| Compound | Symmetry | Case | Method | Remark | Result |
|---|---|---|---|---|---|
| the gas-phase dissociative electron attachment e⁻ + GeH3Br → GeH2Br + H⁻ | - | - | B2GP-PLYP-D3(BJ)//ωB97X-D3(BJ) | not checked against measurements | thermochemical threshold energy at 0 K 2.91 eV |
| N on O's site in amorphous In-Zn oxide (In:Zn = 1:1) | - | charge 0, with N bonded to In at 2.15 Å, In at 2.16 Å, In at 2.20 Å | DFT (r2SCAN) | a learned potential made the glass | Bader charge of that N -1.08 e |
| N DB (backed by 2 Ga + 1 Al) near the Al2O3/Al0.25Ga0.75N(0001) interface | - | 1.1 Å into the Al0.25Ga0.75N from interface 2, the N face, (000-1), of Al0.25Ga0.75N against Al2O3, total charge +1, reaction: among the atoms of N-H + H on an anion, a step that breaks N-H and O-H and forms N-H and O-H | hybrid DFT (HSE06) | one path at one site in one model; a more direct path may be much lower; more than one step, with one saddle converged; not checked against measurements | forward barrier 0.79 eV; reverse barrier 0.79 eV |
| homolytic cleavage of the Cu–O bond in gaseous CuO | - | - | PBE0-D3(BJ)//ωB97X-D3(BJ) | not checked against measurements | bond dissociation energy at 0 K 2.70 eV |
| step in which adsorbed CH3CH and adsorbed O react to give adsorbed CH2CH and adsorbed OH on Ir(211) | - | - | harmonic transition-state theory on optB88-vdW//rev-vdW-DF2 | the same calculation in rev-vdW-DF2 missed its lab check on barriers | log10 of the forward rate constant in s⁻¹ (200 °C, per site at unit coverages) -4.0; log10 of the forward rate constant in s⁻¹ (300 °C, per site at unit coverages) -1.1; log10 of the forward rate constant in s⁻¹ (400 °C, per site at unit coverages) 1.0; log10 of the backward rate constant in s⁻¹ (300 °C, per site at unit coverages) -2.4 |
| gas-phase dissociative electron attachment e⁻ + GeH2(OMe2) → GeH(OMe2) + H⁻ | - | - | PBE0-D3(BJ)//ωB97X-D3(BJ) | not checked against measurements | thermochemical threshold energy at 0 K 2.30 eV |
| the gas-phase dissociative ionization e⁻ + HfF(NMe2) → Hf(NMe2)⁺ + F + 2 e⁻ | - | - | CCSD(T)//ωB97X-D3(BJ) | not checked against measurements; spin-contaminated | thermochemical threshold energy at 0 K 12.84 eV |
| amorphous TiO2 film surface with an areal OH density of 4.1/nm² | - | reaction O-H* + Hf(OtBu)4 → O-Hf(OtBu)3* + tBuOH (Hf(OtBu)4 = tetrakis(tert-butoxo)hafnium), cell footprint 1.46 nm² | ωB97M-V//r²SCAN+rVV10 | not checked against measurements; one patch of a glass that a learned potential made; the path is probably at a poor site | reaction energy (from the separated reactants to the adsorbed products) -2.19 eV; reaction energy (from the separated reactants to the separated products) -1.42 eV; reaction energy (from the separated reactants to the separated products, with the surface annealed) -1.54 eV; desorption energy of the gaseous product 0.78 eV |
| AlN(0001), with NH2 on three in four of the top Al atoms and NH3 on the rest, carrying the product of Ru(tmm)(CO)3 → Ru(tmm)(CO)2* + CO | - | reaction Ru(tmm)(CO)2* + H2 → Ru(tmm)(CO)2(H2) (which leaves the surface), 1.00 nm² surface unit cell, gas-phase pressure of 10 Pa | transition-state theory on HSE06-D3(BJ)//r²SCAN+rVV10 | not checked against measurements; the polar slab has an unscreened field; the precursor's own reaction is doubtful | Arrhenius activation energy of the reaction from the adsorbed state (250 °C) 0.82 eV; log10 of the rate constant of the reaction from the adsorbed state in s⁻¹ (250 °C) 4.0; log10 of the reverse rate constant in s⁻¹ (250 °C) 5.8; log10 of the reaction probability per collision (250 °C) -8.2 |
| the reaction MoF6(g) + 7 SiH2Cl2(g) → MoSi2(s) + 7/2 SiCl4(g) + 3/2 SiF4(g) + 7 H2(g) | - | - | rev-vdW-DF2 | this method missed its lab check, putting depositions too far uphill | electronic reaction energy -8.02 eV; reaction free energy with each gas at 1 bar (200 °C) -9.56 eV; reaction free energy with each gas at 1 bar (300 °C) -9.82 eV; reaction free energy with each gas at 1 bar (400 °C) -10.10 eV |
| O-covered TiN(100) at a coverage of 11.2 O atoms/nm², starting from the clean surface | - | simulation cell with a 0.71 nm² cross-section parallel to the surface | r²SCAN+rVV10 | a rebuilt layer, which a real surface needn't reach; the slab may be too thin | mean Bader charge before the modification (lifted surface Ti bonded to 4 O of the added atoms) 1.84 e; mean Bader charge after the modification (lifted surface Ti bonded to 4 O of the added atoms) 2.22 e; mean length of the intact back bonds to N before the modification (lifted surface Ti bonded to 4 O of the added atoms) 2.117 Å; mean length of the intact back bonds to N after the modification (lifted surface Ti bonded to 4 O of the added atoms) 1.863 Å |
| bare (010) surface of NiSi (space group Pnma, b < a and b < c) | - | F atom (bonded to Si of the surface) of reacted MoF6 (split into F4Mo (on Ni and Si) and 2 × F (on Si)), adsorbate coverage of 0.89 per nm² | r²SCAN ΔSCF on r²SCAN+rVV10 geometries | not checked against measurements; the thin slab distorts; the surface is metastable, as it has a lower form; other products may be lower | core-level F 1s binding-energy shift (relative to F bonded to Mo in gaseous MoF6, after adding the adsorbate-free surface's work function) -3.41 eV; initial-state part of the F 1s shift (relative to F bonded to Mo in gaseous MoF6, after adding the adsorbate-free surface's work function) -1.70 eV; final-state (screening) part of the F 1s shift (relative to F bonded to Mo in gaseous MoF6, after adding the adsorbate-free surface's work function) -1.71 eV |
| Ni_2 cluster on monolayer MoSe2 | - | energetically best arrangement flat on the substrate | r²SCAN+rVV10 | - | shortest Ni-Ni distance within the cluster 2.32 Å; shortest distance to a surface Se atom 2.13 Å; net Bader charge on the cluster 0.27 e; net Hirshfeld spin moment on the cluster 0.0 μB; adhesion energy against the free cluster frozen in this shape (positive if bound) 3.63 eV |
| 4H-SiC | P63mc | tungsten dopant on a carbon site, Wyckoff 2b site, 4-fold coordinated by Si, mean neighbour distance 1.88 Å | hybrid DFT (HSE06) | spin-orbit coupling matters here, and is left out; less sure for a partly filled d or f shell; the host's gap may be too narrow | transition level above valence band (0/-1) 2.99 eV; transition level below conduction band (0/-1) 0.15 eV |
| amorphous phase of In-Ga-Zn-O with 10:1:1 cation stoichiometry | - | O atom (bonded to 4 In; 3.56 Å from the defect) at an O vacancy holding one H (charge +1; as H on metal; the missing O was bonded to 4 In; nearest metals In at 2.2 Å, In at 2.2 Å, In at 2.5 Å, In at 3.1 Å and Zn at 3.4 Å) | DFT (r2SCAN) | not checked against measurements; a learned potential made the glass; without the cell's charged background, about 0.2 eV higher per unit of positive charge; with the core hole its sign may differ | initial-state O 1s binding-energy shift (relative to its element's mean in the defect-free film) 0.08 eV; initial-state O 1s binding-energy shift (relative to the same atom without the defect) 0.04 eV |
| amorphous InGaO_x (In/Ga = 1/1) | - | In atom (bonded to 6 O; 3.99 Å from the defect) at interstitial H (charge -1; as H on metal; nearest metals Ga at 1.6 Å, Ga at 2.5 Å, Ga at 2.5 Å, In at 2.9 Å and Ga at 3.2 Å) | DFT (r2SCAN) | such values missed their lab check, which had only other elements; a learned potential made the glass; usually not the lowest form at this charge | quadrupole coupling C_Q of ¹¹⁵In 209 MHz; field-gradient asymmetry η 0.75 |